Compound & Case & Theory & Remark & Potential energy change ΔE$_{pot}$ from the resting slab and far-off projectile [eV] \\
\hline
Cl-covered GaN(0001), θ = 0.75 per top Ga atom & one impact of a neutral 25 eV Xe atom, perpendicular incidence, path 1.42 Å from Cl lying 1.8 Å above the top and 0.16 Å from Ga lying 0.1 Å below the top, slab temperature 0 K, at the time of largest force on the projectile & r²SCAN+rVV10 on r²SCAN geometries & not checked against measurements; one trajectory, not a mean & 10.64 \\
bare Si0.5Ge0.5(100), with buckled dimers (p(2×2)) & one impact of a neutral 35 eV Ar atom, incident along the normal, aimed at a point 0.1 Å from the highest atom, which is Ge, on a line that passes 0.09 Å from Ge at the top and 1.84 Å from Ge 1.7 Å below the top, slab at 0 K, at the moment of the greatest force on the projectile & r²SCAN & not checked against measurements; one trajectory, not a mean & 22.23 \\
pristine tungsten (110) surface & one impact of a neutral 25 eV O atom, perpendicular impact, aimed 0.87 Å laterally from a surface W at the very top and 0.84 Å from a deeper W 2.1 Å beneath the top, 0 K slab, at the instant of greatest force on the projectile & r²SCAN+rVV10 on r²SCAN geometries & not checked against measurements; one trajectory, not a mean & 10.28 \\
Br-terminated Si(100)-(2×1) (one Br per dimer atom) & one impact of a neutral 75 eV Ar atom, at the instant of maximum force on the projectile, normal incidence onto a 0 K slab, aimed 0.1 Å from the highest Si, flight line 0.77 Å from Br (2.1 Å above the top) and 0.10 Å from Si (at the top) & RPBE on r²SCAN geometries & not checked against measurements; one trajectory, not a mean & 35.32 \\
pristine MgO(100) & one impact of a neutral 25 eV Ar atom, incident along the normal, aimed at a point 0.1 Å from the highest Mg atom, on a line that passes 0.10 Å from Mg at the top and 0.09 Å from O 2.1 Å below the top, slab at 0 K, at the moment of the greatest force on the projectile & r²SCAN & not checked against measurements; one trajectory, not a mean & 11.26 \\
β-Si$_3$N$_4$(0001) terminated by 6.0 NH$_2$ and 6.0 NH per nm², dosed with 2.7 HCl per nm² & one impact of a neutral 50 eV Ar atom, incident along the normal, on a line that passes 1.67 Å from Cl 1.9 Å above the top and 1.51 Å from H 0.5 Å above the top, slab at 0 K, at the moment of the greatest force on the projectile & PBEsol on r²SCAN geometries & not checked against measurements; one trajectory, not a mean & 11.60 \\
Mo(110) with 0.5 ML O in threefold hollows, (2×1) & one impact of a neutral 50 eV Ar atom, normally incident, offset 0.1 Å from the centre of the widest interatomic gap at the top, straight-line path 1.57 Å from one Mo 0.1 Å below the top and 1.60 Å from a second Mo 0.1 Å below the top, T$_s$ = 0 K, at maximum projectile force & r²SCAN & not checked against measurements; one trajectory, not a mean & 29.67 \\
α-quartz SiO$_2$(0001) with 9.7 geminal silanols per nm² after substituting F for 9.7 OH per nm² & one impact of a neutral 25 eV Ar atom, at the instant of maximum force on the projectile, normal incidence onto a 0 K slab, aimed 0.1 Å from the highest Si, flight line 0.91 Å from F (1.3 Å above the top) and 0.10 Å from Si (at the top) & r²SCAN+rVV10 on r²SCAN geometries & not checked against measurements; one trajectory, not a mean & 6.66 \\
pristine ruthenium (0001) surface & one impact of a neutral 5 eV Cl atom, perpendicular impact, aimed 0.77 Å laterally from a surface Ru at the very top and 1.30 Å from a deeper Ru 2.0 Å beneath the top, 0 K slab, at the instant of greatest force on the projectile & PBEsol on r²SCAN geometries & not checked against measurements; one trajectory, not a mean & 1.30 \\
freestanding graphene & one impact of a neutral 25 eV Ne atom, incident along the normal, aimed at a point 0.1 Å from the highest C atom, on a line that passes 0.10 Å from C at the top and 1.36 Å from C at the top, slab at 0 K, at the moment of the greatest force on the projectile & RPBE on r²SCAN geometries & not checked against measurements; one trajectory, not a mean & 15.74 \\
hydroxylated monoclinic HfO$_2$($\bar{1}$11), 2.3 terminal and 2.3 bridging OH groups per square nanometre, after 3.1 OH-to-chlorine exchanges per square nanometre & one impact of a neutral 50 eV Ar atom, perpendicular incidence, aimed 0.1 Å off the highest Hf atom, path 1.87 Å from O (at the top) and 0.10 Å from Hf (1.0 Å below the top), substrate at 0 K, at maximum force on the projectile & PBEsol on r²SCAN geometries & not checked against measurements; the pseudopotentials make the closest collision's repulsion too high; one trajectory, not a mean & 39.40 \\
single WS$_2$ sheet & one impact of a neutral 15 eV Ar atom, incidence angle 0° from the normal, aiming point displaced 0.1 Å from the centre of the widest gap between the outermost atoms, closest approach of the incident line 1.73 Å to one topmost S and 1.87 Å to another, substrate temperature 0 K, at the moment of largest force on the projectile & PBEsol on r²SCAN geometries & not checked against measurements; one trajectory, not a mean & 7.72 \\
(111) face of copper, initially clean, with 9.1 Cl per nm² added & one impact of a neutral 15 eV Ar atom, normal incidence, aimed 0.1 Å from the highest Cu atom, on a line passing 1.83 Å from Cl 1.6 Å above the top and 1.97 Å from Cl 1.6 Å above the top, slab at 0 K, at the moment of greatest force on the projectile & PBEsol on r²SCAN geometries & not checked against measurements; one trajectory, not a mean & 6.40 \\
pristine TiN(100) & one impact of a neutral 50 eV Ar atom, incident at 30° from the normal, on a line that passes 0.06 Å from N at the top and 1.98 Å from Ti 0.2 Å below the top, slab at 0 K, at the moment of the greatest force on the projectile & r²SCAN & not checked against measurements; one trajectory, not a mean & 18.48 \\
amorphous Al$_2$O$_3$ with no surface termination & one impact of a neutral 25 eV Ar atom, incident along the normal, aimed at a point 0.1 Å from the highest Al atom, on a line that passes 0.10 Å from Al 0.5 Å below the top and 1.69 Å from O at the top, slab at 0 K, at the moment of the greatest force on the projectile & r²SCAN+rVV10 on r²SCAN geometries & not checked against measurements; one trajectory, not a mean; a learned potential made the glass & 13.08 \\
single free-standing layer of hexagonal BN & one impact of a neutral 35 eV Ar atom, incident along the normal, aimed at a point 0.1 Å from the highest B atom, on a line that passes 0.10 Å from B at the top and 1.38 Å from N at the top, slab at 0 K, at the moment of the greatest force on the projectile & r²SCAN+rVV10 on r²SCAN geometries & not checked against measurements; one trajectory, not a mean & 17.24 \\